First-principles data

[DFT (LDA)] InGaSeTe (P3m1), neutral O interstitial, 36-atom cell, from the pure elements (remark: doubtful: it includes the strain energy of another functional's geometry): defect formation energy = -2.36 eV
[DFT-HSE06] La4Au6CuAgAl8 (I-42m): volume = 20.6 Å³/atom